Calculated properties

Calculations on cubic BeZn3Te4 (#215) with HSE06 with spin-orbit coupling where it matters, averaged at 300 K, over all directions yield a mean hole mass in HSE06 of 0.48 mₑ.

With HSE06 with spin-orbit coupling where it matters, averaged at 300 K, we obtain for monoclinic TeSe4 (#9) a mean hole mass in HSE06 of 0.86 mₑ.

With HSE06 with spin-orbit coupling where it matters, averaged at 300 K, we obtain for monoclinic SnLa3S6 (#8) (carriers: holes) a mean hole mass in HSE06 of 2.73 mₑ.

Calculations on baddeleyite-type ScOF with HSE06 with spin-orbit coupling where it matters, averaged at 300 K, over all directions yield a mean hole mass in HSE06 of 1.65 mₑ.